Calculated properties

According to ωB97X-D3(BJ), the complex of WOF3I with SiH2FI formed when WOF4 and SiH2I2 exchange ligands in the gas phase (singlet) has an entropy change from the isolated reactants at 298 K and 1 bar of -152.2 J/(mol K) and a Hirshfeld partial charge summed over the first reactant's atoms of -0.13 e.

According to r²SCAN on r²SCAN+rVV10 geometries, a Cl atom (bonded to 2 Zn of the surface) of reacted BCl3 (split into BCl2 (on O) and Cl (on Zn)) on fluorinated wurtzite ZnO(10-10) with 11.9 F per nm² (coverage 0.75 per nm²) (remark: the surface is metastable, as it has a lower form; other products may be lower) has a net Bader charge of the chlorine atom in the ground state of -0.56 e, a Bader atomic charge q(Cl) in the core-hole final state, hole charge counted of 0.09 e and a change in adsorbate Bader electron population from the ground state to the core-hole state (overestimates electron transfer) of 0.33.

According to a mean-field microkinetic model on optB88-vdW//rev-vdW-DF2 (worse than guessing on published processes), Ru deposition on an Ru(10-15) substrate by thermal ALD with sequential exposures to Ru(2,3-dimethyl-1,3-butadiene)(CO)3 and N2H4 (doses: 10 Pa for 2 s then 100 Pa for 10 s, with 5 s purges, dmbd: 2,3-dimethylbutadiene) (remark: this model missed its lab check; every site acts as a step edge in the model; the precursor already loosens a ligand as it lands; the model has no sink for the precursor's carbon, so any that stays limits growth; no growth of Ru, with solid C favoured; that may be false, as this functional puts deposition too far uphill) has a net number of Ru atoms deposited per unit area per cycle at 300 °C of 0.11 atoms/nm².

At the B3LYP-D4/C-PCM level, the first-formed intermediate of the etch step in which aqueous H2F3⁻ breaks the Si-N linkage of the silicon nitride model compound Si(OH)F2-NHSiH3 (3 further explicit waters, etchant at 1 mol/L, associative path; at this point: adduct) shows a distance between the central Si and the leaving N of 1.719 Å.